| compound | symmetry | system | method | remark | result |
|---|---|---|---|---|---|
| RuAl2 | I4/mmm, tetragonal | (001) face, t_film = 12.6 Å | r²SCAN | - | specific surface energy 1.79 J/m2 |
| TaMn | Pm-3m | - | r2SCAN+rVV10 | - | electronic density of states near the Fermi level (within about 0.2 eV) 0.218 states/eV per atom; mean Fermi velocity ⟨vF⟩ 7.243 10⁵ m/s |
| CrSCl | Pmmn, orthorhombic | 2D sheet, 1L | rVV10 | - | ionisation energy 6.37 eV |
| Ti6AsPO | Cm, monoclinic | - | GGA-PBEsol | - | bulk elastic modulus 167 GPa |
| TiTaCo3Cu | R3m | neutral Ti vacancy, 24-atom cell, from the pure elements | optPBE-vdW | doubtful: it includes the strain energy of another functional's geometry | E_form 2.49 eV |
| ScAu2Si | Cmcm, orthorhombic | (001) face, t_film = 13.9 Å | GGA-PBEsol | - | E_vac − EF 4.82 eV |
| TaCo₂ | Fd3̄m, No. 227 | sodium incorporated on the cobalt sublattice, site fraction 1/16 | SOGGA | - | ΔE_sub 4.57 eV |
| BaBr2 | P31m | neutral Ba vacancy (site 2 of 2), 27-atom cell, Br-rich | vdW-DF-C09 | doubtful: it includes the strain energy of another functional's geometry | E_form 0.74 eV |
| AuCuF6 | R-3, rhombohedral | (11-20) face, t_film = 10.6 Å | HSE | doubtful | calculated band gap 1.01 eV |
| Ta3WS7Se | Cm, monoclinic | iodine substitutional on sulfur (I_S) (site 6 of 7), 1 out of 21 | rVV10 | - | ΔE_sub 0.47 eV |
| ZrMn6AlSn5 | P-6m2, hexagonal | - | GGA-PBEsol | - | ΔHf -0.18 eV atom⁻¹ |
| BeCdSn2As4 | I-4, tetragonal | - | r2SCAN+rVV10 | doubtful: it includes the strain energy of another functional's geometry | ΔHf -0.20 eV atom⁻¹ |
| Sr2PdCuAs2 | P-6m2, hexagonal | neutral arsenic on the copper site (As_Cu), supercell size: 24 atoms, reference: pure elements | GGA-PBEsol | - | E_form 0.27 eV |
| CdHg3Zn4S8 | P3m1, trigonal | neutral mercury-site vacancy (V_Hg) (site 1 of 3), simulation box of 48 atoms | r2SCAN+D4 | doubtful | total spin magnetic moment of the cell 0.250 Bohr magnetons; maximum spin magnetic moment on a single atom 0.034 Bohr magnetons |
| Fe5Ag4Ni | Pmmm, orthorhombic | - | r²SCAN | doubtful: it includes the strain energy of another functional's geometry | ΔHf 0.34 eV atom⁻¹ |
| Ti8In2C3N3 | P-3m1, trigonal | aluminum substitutional on indium (Al_In), Al doping level: 25% | rev-vdW-DF2 | - | electronic density of states near the Fermi level (within about 0.4 eV) 0.348 states/eV per atom |
| SnZn2Sb2 | I4cm, tetragonal | - | r²SCAN | - | ΔHf 0.05 eV atom⁻¹ |
| TaRuCoZn | F-43m, cubic | (110) face, t_film = 12.7 Å | r2SCAN+rVV10 | - | electronic density of states near the Fermi level (within about 0.2 eV) 0.504 states/eV per atom |
| RuBiAs | P21/c | (010) surface, 6.4 Å film | r2SCAN+SOC | - | E_vac − EF 4.41 eV |
| Au6AgSn8 | R-3 | (11-20) surface, 8.1 Å film | HSE | - | calculated band gap 0.00 eV |
| Ag2SiS3 | Cmc2_1, orthorhombic | (100) face, t_film = 17.1 Å | HLE17 | - | CBM depth below vacuum 4.77 eV |
| InBr | Cmcm, orthorhombic | neutral indium-site vacancy (V_In), 24-atom supercell, Br-rich conditions | r²SCAN | doubtful: it includes the strain energy of another functional's geometry | E_form -1.08 eV |
| V7Ru5 | Cmmm, orthorhombic | (010) face, t_film = 18.9 Å | r²SCAN | - | electronic density of states near the Fermi level (within about 0.2 eV) 0.875 states/eV per atom |
| TaAl | P63/mmc | neutral Ta-on-Al antisite, 36-atom cell, Ta-rich | GGA-PBEsol | - | E_form 0.45 eV |